- Et2O adsorbed on hydroxylated α-Al2O3(0001), with 15.3 bridging OH per nm², not dissociated, surface concentration 0.73E14 cm-2: r2SCAN+rVV10 Bader charge on the adsorbate (net, positive for electron loss) 0.02 e, adsorption-induced vacuum level shift 0.07 eV
- cyclo[CH2CH2CH2CH2CH2CH] adsorbed on Al-terminated γ-TiAl(110): rev-vdW-DF2 Bader charge on the adsorbate (net) -0.72 e, adsorption-induced work function shift Δφ for a surface area of 1.37 nm² per adsorbate 0.04 eV, highest harmonic vibrational frequency of the adsorbate 2962 cm-1
- Mo((CH3)3CN)2(CH3NCH2)(N(CH3)2) adsorbed on Mo(110) precovered with 4.6 CN per nm², cell cross-section 1.75 nm^2: rev-vdW-DF2 (remark: the layer rearranges into a higher form than its reference, and a lower one may exist) Bader charge on the adsorbate (net) -1.22 e, work function change upon adsorption, ΔΦ -0.92 eV, highest harmonic vibrational frequency of the adsorbate 3087 cm-1
- Al(hfac)(CH3) adsorbed on Al-terminated θ-CuAl2(001), hfac: hexafluoroacetylacetonate: rev-vdW-DF2 Bader charge on the adsorbate (net) -2.46 e, adsorption-induced work function shift Δφ for a surface area of 1.83 nm² per adsorbate 0.36 eV, highest harmonic vibrational frequency of the adsorbate 3061 cm-1
- adsorbed CH2NCH species on the N-terminated (10-11) facet of ε-phase TaN: rev-vdW-DF2 Bader charge on the adsorbate (net) -1.46 e, adsorption-induced work function shift Δφ for a surface area of 1.12 nm² per adsorbate 0.04 eV, highest harmonic vibrational frequency of the adsorbate 3041 cm-1
- PH3 adsorbed on bare GaAs(110), coverage 0.74 per nm², intact: r2SCAN+rVV10 Bader charge on the adsorbate (net, positive for electron loss) 0.14 e, adsorption-induced vacuum level shift -0.56 eV
- PH3 adsorbate on a free graphene layer, not dissociated, surface concentration 0.77E14 cm-2: r2SCAN+rVV10 Bader charge on the adsorbate (net, positive for electron loss) 0.00 e, adsorption-induced work function change -0.01 eV
- SiCl4 adsorbed on α-cristobalite SiO2(101) with 4.9 single silanols per nm², coverage 0.61 per nm², intact: r2SCAN+rVV10 Bader charge on the adsorbate (net, positive for electron loss) 0.01 e, adsorption-induced vacuum level shift 0.01 eV